First-principles data

1. Ga3AlSeTe5 (space group Cm), (010) surface, 6.2 Å film: r2SCAN+rVV10 electron affinity 4.17 eV
2. Cs3Rb2AuBi2 (space group R-3m), (10-10) surface, 5.5 Å film: r2SCAN+D4 electron affinity 1.66 eV
3. YAsSe (space group Pnma), (010) surface, 3.9 Å film: r2SCAN electron affinity 4.95 eV
4. BaHAt (space group No. 129), (100) face, 11.8 Å thin film: HSEsol electron affinity 1.52 eV
5. AlB2P2As (space group No. 5), (100) face, 10.3 Å thin film: HSE12s+SOC electron affinity 4.09 eV
6. TaVO4 (space group No. 14), (010) face, 4.7 Å thin film: GAM electron affinity 5.15 eV
7. Cd2HgSSe2 (space group Cmc21), (100) surface, 12.8 Å film: r2SCAN electron affinity 4.53 eV
8. AlAsSiS, Ga_Al center in a sheet, 1/12 substitution: r2SCAN (remark: doubtful) electron affinity 3.83 eV